compound & theory & remark & result \\
\hline
junction between AgTaO$_3$ and Sr$_{0.5}$Ca$_{0.5}$Hf$_{0.5}$Ti$_{0.5}$O$_3$ grown on SrTiO$_3$(001) & a dielectric-dependent hybrid + spin-orbit coupling & - & valence band discontinuity ΔE$_v$ (positive if higher in AgTaO$_3$) 0.816 eV; calculated band gap of AgTaO$_3$ 3.285 eV; calculated band gap of Sr$_{0.5}$Ca$_{0.5}$Hf$_{0.5}$Ti$_{0.5}$O$_3$ 4.798 eV \\
junction between Al$_x$Ga$_{1-x}$N (x = 0.75) and GaN grown on AlN(0001) & HSE06 + spin-orbit coupling & this method failed a lab check: barrier for holes & valence band discontinuity ΔE$_v$ (positive if higher in Al$_{0.75}$Ga$_{0.25}$N) -0.771 eV \\
junction between ZnTe and In$_{0.375}$Al$_{0.625}$P$_{0.25}$Sb$_{0.75}$ grown on GaSb(110) & HSE06 + spin-orbit coupling & - & valence band discontinuity ΔE$_v$ (positive if higher in ZnTe) -0.414 eV; calculated band gap of ZnTe 1.953 eV; calculated band gap of In$_{0.375}$Al$_{0.625}$P$_{0.25}$Sb$_{0.75}$ 1.328 eV \\
junction between Ge and GaP$_{1-x}$Sb$_x$ (x = 0.375) grown on Ge(110) & HSE06 + spin-orbit coupling & - & valence band discontinuity ΔE$_v$ (positive if higher in Ge) 0.318 eV; calculated band gap of Ge 0.716 eV \\